Formula	Space group	Case	lab value	Theory	Remark	Result
β-FeMoO₄	-	-	-	r2SCAN+U with independent particles and r2SCAN+U's gap	-	spread in the absorption edge across light polarizations 0.19 eV; IPA optical dielectric constant 4.87; absorption coefficient at 589 nm 1.33 per μm; maximum theoretical power conversion efficiency (PCE) of a solar absorber layer 50 nm thick 6.9 %
InGaS₃	P6₁	carriers: holes	-	HSE06	-	smallest principal hole effective mass in HSE06 without spin-orbit coupling 1.64 m_e; HSE06 hole effective mass along the heaviest direction without SOC 4.73 m_e; assured hole density-of-states effective mass (HSE06, without SOC) 6.02 m_e; valence band complexity factor Nv*K* from HSE06 without spin-orbit coupling 3.7; assured HSE06 complexity factor for holes without spin-orbit coupling 3.5; smallest direct gap between the top valence band and the next lower band near the valence band maximum (HSE06, no spin-orbit coupling) 0.00 eV
CsTaSBr₄	C2	-	-	r2SCAN	-	V/N 34.7 A^3/atom
CsCl-type PdIn (2 2 1)	-	-	-	r2SCAN	-	E_surf 1.03 J/m^2
HfNb₂C₂ (0 1 1)	Immm	-	-	r2SCAN	-	E_surf 2.61 J/m^2
Fe₁₅GaGe₄	P4/mmm	-	-	r2SCAN+DMFT at 600 K with a fixed double counting	-	T_vis of a 10 nm metal film from DMFT 23 %; paramagnetic gap from the DMFT optics calculation 0.0 eV; DMFT optical spectral weight below 0.5 eV relative to band theory 59 %; DMFT-calculated linear absorption coefficient for 5000 nm light 30.2 per μm; 5000 nm optical reflectivity within DMFT 85 %; DMFT solar absorptance of a flat surface 38.9 %
Zr₃NbC	C2/m	-	-	r2SCAN	-	ΔHf -0.34 eV per atom
CdGaON	Pca21	-	-	r2SCAN	-	calculated VBM–CBM gap 0.87 eV
SrCaSn (1 0 2)	Pnma	-	-	r2SCAN+rVV10	-	E_surf 0.83 J/m^2
B2 TiCo	Pm3̄m	-	-	Meep, on r2SCAN	-	WGP ER (λ = 248 nm) 27.4 dB; TM transmittance of the wire-grid polarizer at 248 nm 52 %
low-temperature Ni₃Sn₂ (3 0 2)	-	NM calculation	-	r2SCAN	-	E_vac − EF 4.69 eV
Y8TiN6	R-3	(2-1-16) surface	-	PBEsol	-	E_surf 1.06 J/m^2
CuGa₃As₂Te₂ (0 0 1)	P4̄m2	-	-	r2SCAN+rVV10	may be polar	E_surf 1.14 J/m^2
CuCo2S4	Fd-3m	-	-	r2SCAN	-	root mean square Fermi velocity 2.43 10⁵ m/s; a-axis plasma frequency 2.52 eV; unscreened plasma frequency along b 2.52 eV; Drude plasma frequency for E ∥ c 2.52 eV
Ta₅Ge₂As	I4/mcm	-	-	r2SCAN+rVV10	-	calculated VBM–CBM gap 0.00 eV
BiSc₃(BO₃)₄	R32	-	-	r2SCAN	-	calculated density 4.37 g/cm³; formation energy ΔEcp relative to the most competing phases 0 meV per atom; E_coh 6.61 eV per atom
La₃B₂N₄	Immm	-	-	r2SCAN+rVV10	-	magnetic moment per atom 0.00 μB/atom
Mg₄TeSe₂S	P4̄m2	-	-	r2SCANh	without LO-TO splitting	highest Γ-point phonon frequency 345 cm-1
YWN₂	Pnma	-	-	Boltzmann equation in r2SCAN	-	fractional contribution of intermode tunnelling to κph at T = 300 K from the phonon Boltzmann equation in r2SCAN 0.84 %; mode-averaged phonon linewidth normalized by frequency at 300 K with the r2SCAN meta-GGA 0.5 %
Zn2TeSe	P-4m2	-	-	HSEsol	-	high-frequency dielectric constant 6.86; lowest Γ-point optical vibrational wavenumber 64 cm-1; highest Γ-point phonon frequency including LO–TO splitting 233 cm-1
TaV₂O₆	P1	-	-	r2SCAN+U	-	magnetic moment per atom 0.00 μB/atom
K₄Fe₂O₅	P2₁/c	-	-	r2SCAN	-	calculated density 3.17 g/cm³; formation energy ΔEcp relative to the most competing phases -10 meV per atom; E_coh 4.15 eV per atom
B3 BeSe	-	-	smallest direct gap = 5.5 eV (zincblende, direct gap at zone centre)	HSE06	-	calculated minimum direct band gap 5.34 eV
CuMnInSe₃	Cm	-	-	r2SCAN+rVV10	-	V/N 24.3 A^3/atom